Sr2NiRhO6 (space group Fm-3m) | r2SCAN+U | abs(CQ) for Ni: 0.311 MHz | highest Ni NQR frequency: 0.156 MHz | principal component of the electric field gradient at the rhodium site: 0.76 ×10²¹ V/m² | rhodium electric field gradient (EFG) asymmetry parameter: 0.00 | principal component of the electric field gradient at the oxygen site: 10.8 ×10²¹ V/m² | oxygen electric field gradient (EFG) asymmetry parameter: 0.00
MgPdAl2 (space group Cmcm) | r²SCAN | abs(CQ) for Pd: 69.7 MHz | highest Pd NQR frequency: 20.9 MHz | principal component of the electric field gradient at the aluminum site: 1.17 ×10²¹ V/m² | aluminum electric field gradient (EFG) asymmetry parameter: 0.46 | abs(CQ) for Al: 4.13 MHz | highest Al NQR frequency: 1.19 MHz
ZnAlPS (space group R3m) | r²SCAN | abs(CQ) for Al: 6.05 MHz | highest Al NQR frequency: 1.82 MHz | principal component of the electric field gradient at the phosphorus site: 0.58 ×10²¹ V/m² | phosphorus electric field gradient (EFG) asymmetry parameter: 0.00 | principal component of the electric field gradient at the sulfur site: 0.45 ×10²¹ V/m² | sulfur electric field gradient (EFG) asymmetry parameter: 0.00
C24H24N6O8S2Zn (space group P-1) | r2SCAN+rVV10 | abs(CQ) for S: 4.03 MHz | highest S NQR frequency: 2.16 MHz